r²SCAN+U shifted to the HSE06 gap gives Co1 Cu1 O3 in R-3, No. 148 a RI (long-wavelength limit) of 3.18, an optical dielectric constant of 10.1, a n at 589 nm of 4.15, a Δn(λ → ∞) of 0.088, a birefringence Δn at 589 nm of 0.210 and a threshold energy for direct absorption of 1 per micrometer of 2.31 eV. DFT-r2SCAN gives C15 YbPt2 an interband imaginary permittivity ε″ at 3 eV of 17 and an interband imaginary permittivity ε″ at 5 eV of 6.3.